DFT results

SCAN+rVV10 predicts that PbMg2Se2Te (P3m1, no. 156) has a harmonic mean of the directional hole effective masses of 0.369 m_0.